{"compound": "cubic BAs", "space_group": "F-43m", "system": "Ti on B's site, neutral, 1 unpaired electron, Ti relaxed off the site, like an interstitial beside a vacancy", "method": "HSE", "remark": "its small supercell probably lowers the symmetry; rough, as its electronic state depends on the k-points", "interatomic distance between Ti and the closest of the boron atoms neighboring it or its unrelaxed position [Å]": 2.18, "k_stretch(Ti–B) for the B closest to Ti among those adjacent to it or to its initial site [eV/Å²]": 5.3, "2nd shortest Ti–B distance, counting neighbors of Ti and of its unrelaxed position [Å]": 2.21, "Ti–B stretching force constant for the 2nd nearest B atom among the neighbors of Ti and of its initial site [eV/Å²]": 6.2, "titanium–boron separation (3rd closest B atom neighbouring Ti or its initial position) [Å]": 2.25, "Ti–B stretching force constant for the 3rd nearest B among the neighbors of Ti and of its initial site [eV/Å²]": 5.7}
{"compound": "Mo3Si", "space_group": "Pm-3n", "system": "B on Si's site", "method": "r²SCAN", "ΔV_rel, 216-site supercell [Å³]": -5.2, "nearest defect atom–Mo distance [Å]": 2.69, "Q_Bader(B), defect atom [e]": -0.84}
{"compound": "otherwise H-covered Si(001)-2×1, calculated in a cell of four dimers", "system": "reaction Cl* + H* → HCl(g) (recombinative desorption) at neighbouring atoms of two dimers in one row (Si-Cl and Si-H), 1.18 nm² cell", "method": "HSE06-D3(BJ)//r2SCAN+rVV10 with a CCSD(T) cluster correction", "remark": "not checked against measurements", "reaction energy, final state = products on the surface before desorption [eV]": 3.18}
{"compound": "the gas-phase dissociative electron attachment e⁻ + SnCl3(NH2) → SnCl2(NH2)⁻ + Cl", "method": "PBE0-D3(BJ)//ωB97X-D3(BJ)", "remark": "not checked against measurements", "thermochemical threshold at 0 K [eV]": 0.23}
{"compound": "gaseous ZnH(OEt)", "system": "name: ethoxohydridozinc", "method": "ωB97M-V without VV10//ωB97X-D3(BJ)", "dipole moment [D]": 1.24}
{"compound": "vacancy-compensated Cd-doped HfO2 (monoclinic, P21/c) with 3.12% Cd on cation sites and 1.56% vacancies on O sites", "system": "stress-free, one quasi-random Hf31CdO63 cell", "method": "r2SCAN+rVV10", "mean Bader charge on Cd atoms [e]": 1.33, "mean Bader charge on Hf atoms [e]": 2.72, "mean Bader charge on O atoms [e]": -1.36}
{"compound": "Cp overlayer on the (10-15) face of ruthenium", "system": "1.69 nm² cell", "method": "r2SCAN+rVV10//rev-vdW-DF2", "remark": "not checked against measurements", "mean energy of formation per adsorbate from CH4(g) and H2(g) at 4.1 per nm² [eV]": 4.92}
{"compound": "MeOH adsorbed on fluorinated β-Ga2O3(010), with 2.9 terminal F and 8.7 bridging F per nm²", "system": "coverage 0.73 per nm², intact", "method": "r2SCAN+rVV10", "remark": "the surface is metastable, as it has a lower form", "Bader charge on the adsorbate (net, positive for electron loss) [e]": 0.11, "ΔE_vac on adsorption [eV]": -0.58}
{"compound": "Ni2Al3", "space_group": "P-3m1, No. 164", "system": "single Ni self-diffusion hop by the vacancy mechanism, 4.01 Å jump with fractional vector 1, 1, 0", "method": "GGA-PBEsol", "remark": "not checked against measurements; the jump passes through an intermediate minimum", "energy barrier E_b [eV]": 2.72}
{"compound": "3-atom Ni cluster on a θ-TaN(0001) slab whose next N plane is replaced entirely by NH", "system": "lowest flat-lying form", "method": "GGA-PBEsol", "remark": "an idealized termination", "shortest Ni-Ni bond length in the cluster [Å]": 2.24, "closest contact with a surface N atom [Å]": 1.87, "Bader net charge on the supported cluster (positive = electron-deficient) [e]": 0.94, "net Hirshfeld spin moment of the cluster [μB]": 2.2, "cluster–substrate binding energy excluding the relaxation of the detached cluster (positive = bound) [eV]": 3.51}
{"compound": "a-HfO2 and a-SiO2 between two TiN(001) electrodes (+1.7 O/nm²)", "system": "O atom (bonded to 1 Al at 1.86 Å and 2 Hf at 2.07 to 2.09 Å; bonded to the added Al; 1.9 Å into the amorphous HfO2 from the electrode's outer plane) at Al on Ti's site (in the electrode's outer plane against the amorphous HfO2) in a stack", "method": "r2SCAN ΔSCF", "remark": "atoms' shifts narrowly missed their lab check; one small model of the interface", "O 1s chemical shift relative to the same atom in the absence of the defect [eV]": 0.28}
{"compound": "a-SiOCN containing 11 at.% H (Si40O40N18C10H14 cell)", "system": "one triplet O2 molecule, at one cell's lowest site, centred 3.26 Å from the nearest atom of the undisturbed glass, closest contact O to H 2.99 Å, at rest", "method": "r2SCAN+rVV10", "remark": "the glass is a bond-switching model; the search can miss sites where the gas takes an electron or reacts", "total Bader charge of the molecule [e]": -0.02, "spin population on the molecule normalised to that of the free molecule": 0.99, "molecular bond length d [Å]": 1.224, "maximum displacement d_max of any glass atom [Å]": 0.02, "energy cost of deforming the glass [eV]": 0.00}